r2SCAN with semicore states run on amorphous In-Ga-Zn oxide (In:Ga:Zn = 1:2:1), Zn atom (bonded to 4 O at 1.93 to 2.03 Å), defect-free, quenched sample 4 (remark: such values missed their lab check; a learned potential made the glass) finished: C_Q (e²qQ/h) of ⁶⁷Zn = 37.7 MHz
r2SCAN+rVV10 run on H-terminated Si0.5Ge0.5(100)-(2×1) with one H per dimer atom, reaction Si-H* + AlMe2(OiPr) → Si-AlMe(OiPr)* + CH4 (ligand exchange on a hydrogen-ended surface), 1.22 nm² supercell (remark: not checked against measurements; one random arrangement of the alloy) finished: Ea (relative to the adsorbed state) = 1.11 eV, ΔETS with reactants at infinite separation as reference = 0.52 eV, reverse activation barrier measured from the adsorbed final state = 1.54 eV, overall reaction barrier, maximum energy rise from any state to a subsequent state, including product desorption = 1.11 eV
rev-vdW-DF2//r2SCAN+rVV10 run on bare Ir(111) facet, reaction Et* + H* → C2H6 (ligand's removal by adsorbed hydrogen; following C2H6 → Et* + H*), 1.02 nm² supercell (remark: not checked against measurements) finished: overall reaction energy, products separated = 0.27 eV, energy change of reaction up to the adsorbed products = 0.02 eV, energy required to desorb the gaseous product = 0.25 eV
PBEsol on HSE06 geometries run on α-quartz silicon dioxide, substitutional C impurity at the O site adjacent to a substitutional C impurity at the O site, charge +1, spin 1/2, about C1 symmetry, nucleus: C with 1 C at 1.30 Å and 2 Si at 1.87 Å, part of the defect and with the most spin (remark: this charge is never the stable one) finished: isotropic ¹³C hyperfine coupling constant = 1.48 MHz, ¹³C anisotropic hyperfine parameter b (A∥ = a + 2b) = 31.5 MHz, Voronoi spin population of the atom = 0.315 electrons
r2SCAN+rVV10//rev-vdW-DF2 run on reaction Al(CH3)2(Cp)* → Al(CH3)(Cp)* + CH3* on Al-terminated Al3Ta(110) (remark: this method puts whole depositions too far uphill) finished: reaction energy relative to isolated adsorbed species, without coadsorbate interactions = 0.36 eV
optB88-vdW on rev-vdW-DF2 geometries run on bare monoclinic WO3(001), ordered monolayer of the sulfonic acid C4H10O3S (R-SO3H → RSO3* + H*, R = butyl, H* on a surface anion), 3.69 molecules per nm², 2 per cell (remark: not checked against measurements; protons moved, so the layer isn't quite the equation's product) finished: grafting energy per molecule from the vapour onto the ungrafted surface (favourable when negative) = -1.84 eV
DFT-r2SCAN run on amorphous InGaZnO4, O atom (bonded to 1 In, 1 Ga and 2 Zn; 2.75 Å from the defect) at an O vacancy (charge +2; the missing O was bonded to 2 In and 2 Zn; nearest metals Zn at 2.0 Å, In at 2.2 Å, In at 2.5 Å, Zn at 2.6 Å and Ga at 3.1 Å) (remark: not checked against measurements; a learned potential made the glass; includes a lasting rearrangement of the glass; without the cell's charged background, about 0.2 eV higher per unit of positive charge; with the core hole its sign may differ) finished: O 1s binding energy shift without final-state effects, relative to the O average in the defect-free film = 0.28 eV, change in the atom's initial-state O 1s binding energy on introducing the defect = 0.13 eV
optB88-vdW//rev-vdW-DF2 run on splitting of chemisorbed SiH3F into adsorbed SiH3 and a fluorine adatom on Si-terminated MoSi2(112) with the tetragonal structure (remark: the same calculation in rev-vdW-DF2 missed its lab check) finished: activation barrier relative to the adsorbed reactant = 0.72 eV, ETS − E(gas-phase reactant) = 0.39 eV
harmonic transition-state theory on rev-vdW-DF2 run on reaction EtCpH* → (EtCp)* + H* on Ru/Si-terminated CsCl-type RuSi(110), EtCpH: 1-ethylcyclopentadiene (remark: this method missed its lab check on barriers) finished: log10 k_fwd (s⁻¹) at 200 °C = 6.1, log10 k_fwd (s⁻¹) at 300 °C = 7.4, log10 k_fwd (s⁻¹) at 400 °C = 8.4, log10 of the reverse rate constant in s⁻¹ at 300 °C, per site at unit coverages = 7.5, log10 of the reactive sticking coefficient at 300 °C = -0.1
HSE06-D3(BJ)//r2SCAN+rVV10 run on fluorinated anatase TiO2(101), with 10.3 F per nm², reaction Ti(hfac)4* → Ti vacancy + Ti(hfac)4(g) at a top Ti atom (originally bonded to 4 O and 2 F), 1.16 nm² cell (remark: not checked against measurements; crowded by its periodic images) finished: E_des of the etch product = 1.91 eV
r2SCAN+rVV10//rev-vdW-DF2 run on CH3C(O)NCH2(ads) → CH3C(O)NCH(ads) + H(ads) on the Rh(111) surface (remark: the same calculation in rev-vdW-DF2 missed its lab check; the slab's lower magnetic state isn't used) finished: activation barrier relative to the adsorbed reactant = 0.69 eV, ETS − E(gas-phase reactant) = -2.17 eV
RPBE run on TiN(100)-supported Sn_3 cluster (bare support), most favorable adsorption geometry found, cluster unreacted with the surface (remark: the same calculation in r2SCAN+rVV10 missed its lab check) finished: cluster binding energy per atom vs. separated adatoms on the surface (positive = bound) = 0.34 eV, detachment energy of one atom to an isolated adatom = 0.51 eV, cluster binding energy per atom with respect to atoms in vacuum (> 0 if bound) = 2.44 eV